| compound | space group | case | method | remark | result |
|---|---|---|---|---|---|
| Si2N2O | - | recoiling O atom, sinoite structure, axes c < b < a, bonded to 2 Si, 200-atom cell at 0 K, kicked along [-0.15 1 0.99], 64° from pointing at a bonded neighbour, on a line that passes 0.7 Å from the O atom 3.3 Å ahead | r2SCAN molecular dynamics | - | maximum displacement of the primary knock-on atom after a recoil of 11.9 eV 1.96 Å; maximum displacement of the primary knock-on atom after a recoil of 14.3 eV 2.40 Å; maximum displacement of the primary knock-on atom after a recoil of 15.7 eV 3.41 Å; maximum displacement of the primary knock-on atom after a recoil of 17.2 eV 4.09 Å |
| Cl-covered Si(110) | - | neutral S atom on Si's site, 1.25 nm² cell | r2SCAN+rVV10 | includes the strain of a crowded layer; the dopant has lost some of that site's bonds | mean S–host bond length ⟨d⟩ at a site in the outermost atomic layer 2.31 Å; mean S–host bond distance with S in the 3rd atomic layer 2.33 Å |
| Si monovacancy near the interface between Si3N4 and Si(111) | - | 4.6 Å into the Si from interface 1, at a site bonded to 4 Si | HSE06 | one site in one model; a nearby site is lower; a lower state of another sort isn't counted; this method missed its lab check | vertical trap level ET − EV(Si) for charge +1 → 0 0.19 eV; reorganization energy in the final charge state, q = +1 → 0 0.18 eV; mass-weighted distortion ΔQ (+1/0) 4.5 amu^½ Å |
| amorphous Al2SiO5 | - | reaction Si-O + H2 → Si-H + H-O of one molecule with one Si-O bond, at one 1.64 Å bond picked as typical, with the attacked Si bonded to 4 O, and the leaving O to 1 Si and 2 Al at angles of 128° and 132° to the bond, before the molecule comes | r2SCAN+rVV10 | a learned potential made the glass | q_Bader(attacked Si) 3.22 e; AIM charge on the departing oxygen atom -1.66 e |
| amorphous multicomponent oxide with In, Ga and Zn cations in a mole ratio of 10:1:1 | - | O atom (of a hydroxyl; neighbours Zn at 2.00 Å (which has 5 O), In at 2.24 Å (6 O), In at 2.32 Å (6 O); H at 0.990 Å; 0.99 Å from the defect) at interstitial H (charge +1; as a hydroxyl; nearest metals Zn at 2.5 Å, In at 2.8 Å, In at 2.9 Å, In at 3.0 Å and In at 3.0 Å) | HSE06 ΔSCF on r2SCAN geometries | a learned potential made the glass; the structure isn't a minimum in HSE06; includes a lasting rearrangement of the glass; without the cell's charged background, about 0.2 eV higher per unit of positive charge | O 1s binding energy relative to the average for oxygen in the defect-free film 1.33 eV |
| adsorbate-free Rh(111) | - | band of the antisymmetric C-H stretch of CH3 bonded to Al (2 modes per cell) at the reacting site before the step Cl* + AlMe2* → AlMe2Cl (earlier: AlMe2Cl monomer dissociates at its bond to Cl), in-plane cell area of 1.0 nm² | r2SCAN+rVV10 | such values missed their lab check in r2SCAN+rVV10 | intensity-weighted harmonic frequency ΣI_iω_i/ΣI_i 3099 cm⁻¹; Morse-estimated fundamental ν01 2970 cm⁻¹; harmonic frequency with H replaced by D 2291 cm⁻¹ |
| amorphous In-Zn oxide (In:Zn = 2:1) | - | In atom (bonded to 6 O; 3.86 Å from the defect) at interstitial H (charge -1; as a hydroxyl; nearest metals Zn at 2.5 Å, Zn at 2.6 Å, In at 2.7 Å, In at 2.8 Å and In at 2.9 Å) | LAK on r2SCAN geometries | such values missed their lab check, which had only other elements; a learned potential made the glass; metals trap two of the electrons, and in HSE06 such forms are almost never as stable as charge +1; includes a lasting rearrangement of the glass | nuclear quadrupole interaction constant C_Q(¹¹⁵In) -195 MHz |
| reaction Al(N(CH3)2)3* → Al(N(CH3)2)2* + N(CH3)2* on Al-terminated θ-CuAl2(001) precovered with 2.2 hfac per nm² | - | 1.83 nm² cell, hfac: hexafluoroacetylacetonate | optB88-vdW//rev-vdW-DF2 | the same calculation in rev-vdW-DF2 missed its lab check on clean surfaces' barriers; the surface itself rearranges; the layer rearranges into a higher form than its reference, and a lower one may exist; the layer has a lower arrangement that the search missed; the search may have missed a lower arrangement of the layer | forward barrier Ea,fwd, referenced to the adsorbed reactant 1.68 eV |
| NbN | Fm-3m | in shear on (001) along [100], other stresses relaxed | RPBE | in r2SCAN the structure is unstable, or nearly so, even before it's strained | true shear stress at a shear strain of 12.2% 6.85 GPa; true shear stress at a shear strain of 14% 6.08 GPa |
| rock salt GaN with Zn on 25% of the cation sites and Ge on 25% of the cation sites | - | stress-free, one quasi-random Ga24Zn12Ge12N48 cell | PBEsol | the same calculation in r2SCAN+rVV10 missed its lab check | energy relative to the wurtzite phase 728.0 meV per formula unit |
| ZrO2 (polar orthorhombic Pca2₁) doped with Lu on 6.25% of the cation sublattice and charge-balanced by vacancies on 1.56% of O sites | - | (111) film, 0% biaxial strain, Zr30Lu2O63 SQS cell, homogeneous polarization switching via the tetragonal phase | HSE06 on r2SCAN+rVV10 geometries | - | computed energy gap (at the transition state) 5.26 eV |
| α-Al2O3 | R-3c | Mg_Al–N_O, charge 0, spin 1, about C1 symmetry, nucleus: Al with 5 O at 1.84 to 1.97 Å and 1 N at 1.91 Å, 1.91 Å from the atom with the most spin | r2SCAN on HSE06 geometries | - | ²⁷Al CQ -4.30 MHz; Voronoi spin population of the atom -0.007 electrons |